Cu$_{2}$HgIn$_{2}$SeS$_{4}$ (space group Cm) was studied in PET-OMAD-S (machine-learned potential), where its B$_{0}$ equals 66 GPa. Within rev-vdW-DF2, YRhIn2 (space group Cmcm) is found to have a cell volume per atom of 22 Å^3/atom. radium sulfide (RaS$_{2}$) (space group C2/c) (biaxial ε$_{∥}$ = -0.8%, (001) plane) was studied in HISS, where its lowest zone-center optical phonon frequency (negative if imaginary) equals 52.51 cm⁻¹. CuIn2AsSe2 (space group I-4m2) (-1.5% biaxial strain in the (001) plane) was studied in r2SCAN, where its length of lattice vector a equals 4.148 Å, its length of lattice vector c equals 17.85 Å, its mass density equals 5.688 g/cm3, its mean distance to the closest neighbouring atom equals 2.520 Å, its shortest In nearest-neighbour distance equals 2.610 Å and its longest In bond length in the first coordination shell equals 2.628 Å. Within r2SCAN, MgZn5S4Se2 (space group P3m1) is found to have an ε$_{s}$ of 8. MoTi5N6 (space group P4/mmm) was studied in PBEsol, where its lowest zone-center optical phonon frequency (negative if imaginary) equals 86.58 cm⁻¹. the Al-Zr-Au compound AlZr$_{2}$Au$_{3}$ (space group P4/mmm) was studied in vdW-DF-cx (remark: without LO-TO splitting), where its highest phonon wavenumber at q = 0 (without LO–TO splitting) equals 244 cm⁻¹. Within LDA, NaLiAg2HfS4 (space group P-42m) (-2% biaxial strain in the (001) plane) is found to have a computed band gap E$_{g}$ of 1.5 eV. scandium aluminum nitride (ScAl$_{2}$N$_{3}$) (space group Imm2) was studied in vdW-DF-C09, where its computed band gap E$_{g}$ equals 2.5 eV. Ta2WZrSe8 (space group P3m1) was studied in r²SCAN+rVV10, where its E$_{form}$ equals -0.9 eV per atom. Within rev-vdW-DF2, gold cobalt phosphide (AuCoP) (space group F$\bar{4}$3m) is found to have a total magnetic moment per atom of 0.4 μ_B/atom. Within PBEsol, the Hf-Rh-Ga compound HfRh$_{6}$Ga (space group P4/mmm) is found to have a lowest zone-center optical phonon frequency (negative if imaginary) of 106.2 cm⁻¹, a basal-plane ρ$_{e}$-ph at 300 K of 23.80 μΩ cm, a phonon-induced electrical resistivity in the c direction at 300 K of 21.98 μΩ cm, a dimensionless electron–phonon coupling λ$_{el}$-ph of 0.320 and an electron mean free path at 300 K of 5.095 nm.